{"compound": "ZrHfSr₃O₇", "space_group": "#107", "method": "r²SCAN", "reciprocal of the direction-averaged inverse hole effective mass [mₑ]": 1.406}
{"compound": "Sc2OIBr", "space_group": "C2/m", "method": "r2SCAN+D3(BJ)", "remark": "doubtful: the gap is so narrow that the bands may be inverted", "reciprocal of the direction-averaged inverse hole effective mass [mₑ]": 2.308}
{"compound": "HfPbSiO₅", "space_group": "#15", "system": "biaxially strained by +1.5% in the (100) plane, cell otherwise fixed", "method": "r²SCAN", "reciprocal of the direction-averaged inverse hole effective mass [mₑ]": 1.439, "energy relative to the unstrained structure [meV per atom]": 5.911, "mean in-plane normal stress in the tension-positive convention [GPa]": 4.889}
{"compound": "P₄S₉", "space_group": "#14", "system": "+2% [100] uniaxial strain", "method": "rVV10", "remark": "doubtful", "reciprocal of the direction-averaged inverse hole effective mass [mₑ]": 3.488}
{"compound": "C₁₄H₁₆Cl₂N₂O₆", "space_group": "#2", "system": "biaxially strained by -1.2% in the (100) plane", "method": "r2SCAN+D3(BJ)", "remark": "doubtful", "reciprocal of the direction-averaged inverse hole effective mass [mₑ]": 4.706}
{"compound": "Ba2SrS3", "space_group": "P-3m1", "method": "LDA", "reciprocal of the direction-averaged inverse hole effective mass [mₑ]": 0.498}
{"compound": "Cd₂PbSnBr₄I₄", "space_group": "#2", "system": "biaxially strained by +0.75% in the (100) plane", "method": "r2SCAN+rVV10+SOC", "reciprocal of the direction-averaged inverse hole effective mass [mₑ]": 1.181}
{"compound": "Au₂GeSe₃", "space_group": "#36", "system": "biaxially strained by -1.5% in the (100) plane", "method": "rev-vdW-DF2", "reciprocal of the direction-averaged inverse hole effective mass [mₑ]": 0.745, "energy relative to the unstrained structure [meV per atom]": 1.493, "mean in-plane normal stress in the tension-positive convention [GPa]": -0.598}